{"compound": "normal spinel Mg2TiO4", "method": "GGA-PBE", "calculated widest gap near the Fermi level [eV]": 4.450, "calculated gap between filled and empty levels [eV]": 4.450}
{"compound": "C15 YIr2", "space_group": "Fd-3m", "system": "neutral Ir_Y, supercell size: 24 atoms, chemical potential limit: Y-rich", "method": "LAK", "remark": "doubtful: it includes the strain energy of another functional's geometry", "formation energy [eV]": 4.62}
{"compound": "Ba2YNbO6", "space_group": "Fm-3m", "system": "(110) surface, 12.0 Å film", "method": "HSE06@PBE", "ionization potential [eV]": 6.38}
{"compound": "rhombohedral FePd", "space_group": "R-3m", "method": "GGA-PBEsol", "density of states within about 0.2 eV of the Fermi level [states/eV per atom]": 0.842, "mean Fermi velocity [10⁵ m/s]": 3.915, "spin polarisation near the Fermi level [%]": -66.69, "largest spin moment on one atom [μB]": 2.901, "measured": "FePd (CuAu type, P4/mmm): ordered moment = 2.9 μB (for Fe, ordered state)"}
{"compound": "monoclinic Hf2SnS6", "space_group": "C2/m", "system": "two-dimensional crystal, 1L", "method": "HSE06@PBE", "calculated smallest direct gap [eV]": 2.582}
{"compound": "hexagonal CaAgGe", "space_group": "P-62m", "system": "In_Ag, with 16.7% indium", "method": "DFT-LDA", "density of states within about 0.4 eV of the Fermi level [states/eV per atom]": 0.453}
{"compound": "orthorhombic GaAl5As5P", "space_group": "Pmm2", "method": "DFT-LDA", "calculated band gap [eV]": 1.30}
{"compound": "trigonal CsInI2(10-10) slab", "space_group": "P-3m1", "system": "t_film = 9.0 Å", "method": "GGA-PBE", "surface energy [J/m²]": 0.07}
{"compound": "η-Hf3N2(11-20) slab", "space_group": "R-3m", "system": "t_film = 8.0 Å", "method": "GGA-PBE", "work function [eV]": 3.27}
{"compound": "cubic Li3SbTe4", "space_group": "P-43m", "system": "P_Te, 1/16 substitution", "method": "GGA-PBEsol", "calculated widest gap near the Fermi level [eV]": 0.469, "calculated gap between filled and empty levels [eV]": 0.000}
{"compound": "Pb5Se3Te2", "space_group": "C2/m", "method": "GGA-PBEsol", "formation energy [eV per atom]": -0.46}
{"compound": "orthorhombic Al2InGaN2As2", "space_group": "Cmm2", "method": "MACE-MPA-0 (machine-learned potential)", "remark": "doubtful: it relaxed to a cell whose proportions differ from the given one's by over 8%", "bulk modulus [GPa]": 89}
{"compound": "monoclinic Mg4ZnHg3Se2Te6", "space_group": "Cm", "method": "GGA-PBE", "formation energy [eV per atom]": -0.59}
{"compound": "CoSO", "space_group": "P3m1", "system": "neutral B interstitial, 27-atom cell", "method": "rev-vdW-DF2", "density of states within about 0.4 eV of the Fermi level [states/eV per atom]": 0.626}
{"compound": "tetragonal TiMoN", "space_group": "I41md", "system": "Bi_Mo, with 10% bismuth", "method": "GGA-PBEsol", "lattice constant c [Å]": 8.356, "mean distance from the doped site to its 3 nearest neighbours [Å]": 2.517, "change in volume per atom [%]": 4.689}
{"compound": "trigonal YSc3In4Al4N12", "space_group": "P3m1", "method": "r²SCAN", "formation energy [eV per atom]": -1.02}
{"compound": "monoclinic B4N3P(010) slab", "space_group": "Cm", "system": "t_film = 6.8 Å", "method": "PET-MAD-S 1.6 (machine-learned potential)", "surface energy [J/m²]": 0.55}
{"compound": "diamond cubic Si", "space_group": "Fd-3m", "system": "neutral V_Si, 32-site supercell", "method": "r²SCAN", "net spin moment of the cell [μB]": 2, "largest spin moment on one atom [μB]": 0.146}
{"compound": "In3P2As", "space_group": "Cm", "method": "GFN1-xTB (tight binding)", "bulk modulus [GPa]": 62}
{"compound": "rhombohedral WSSe", "space_group": "R3m", "system": "two-dimensional crystal, 1L", "method": "DFT-LDA", "remark": "doubtful", "electron affinity [eV]": 3.60}
{"compound": "rocksalt NbC(001) slab", "system": "t_film = 13.4 Å", "method": "GGA-PBE", "work function [eV]": 3.71, "measured": "NbC (Fm-3m): work function = 4.02 eV (298 K)"}
{"compound": "tetragonal TaTiRu3Co3", "space_group": "P4mm", "method": "WC", "density of states within about 0.4 eV of the Fermi level [states/eV per atom]": 1.244}
{"compound": "hexagonal RhAl3", "space_group": "P-6m2", "method": "MACE-MPA-0 (machine-learned potential)", "volume [Å³ per atom]": 15.0}
{"compound": "TiTaGe2Si2", "space_group": "C2", "system": "(100) surface, 6.5 Å film", "method": "GGA-PBE", "work function [eV]": 4.28}
{"compound": "GaIn3N4", "space_group": "P-43m", "system": "Cd substituting for Ga, 1 in 4", "method": "PET-OMAD-S (machine-learned potential)", "substitution energy [eV]": 2.76}
{"compound": "FePtNi6", "space_group": "Fm-3m", "method": "GGA-PBEsol", "net magnetic moment [μB per atom]": 0.86}
{"compound": "cubic NaLiSiH6(110) slab", "space_group": "F-43m", "system": "t_film = 7.5 Å", "method": "rSCAN", "ionization potential [eV]": 4.86}
{"compound": "monoclinic InGaO3(100) slab", "system": "t_film = 12.7 Å", "method": "PBEsol+D3", "ionization potential [eV]": 6.69}
{"compound": "B20 NiSi(001) slab", "system": "t_film = 8.9 Å", "method": "GGA-PBEsol", "surface energy [J/m²]": 1.09}
{"compound": "rhombohedral NaBiS2(11-20) slab", "space_group": "R-3m", "system": "t_film = 12.2 Å", "method": "r²SCAN", "electron affinity [eV]": 2.94}
{"compound": "WMoSi4", "system": "slab model of the (100) surface, ~8 Å thick ({001} of the parent tetragonal lattice), outermost Si replaced by Al", "method": "GGA-PBEsol", "density of states within about 0.2 eV of the Fermi level [states/eV per atom]": 0.718}
{"compound": "trigonal CdZn3O4", "space_group": "P3m1", "system": "neutral V_Cd (site 2 of 2), 48-site supercell", "method": "HSE03", "remark": "doubtful", "net spin moment of the cell [μB]": 1.983}